DFT results

Within RPBE//rev-vdW-DF2, the Al(CH3)2Br* fragmentation step giving Al(CH3)Br* + CH3* on an W(110) slab (remark: no saddle, as the path falls straight to the products; a reactant or product has no intact minimum) is found to have an energy of the highest point on the proposed path relative to the gas-phase reactant of -1.28 eV.
Within hybrid DFT (HSE06), V_O defect in amorphous Ga-Zn oxide, Ga/Zn = 2/1 (mean over 10 sites with 3 Ga around the O site, Fermi level at the conduction band minimum, against ½O2) (remark: a learned potential made the glass; not checked against measurements) is found to have a formation energy at charge 0 of 4.00 eV.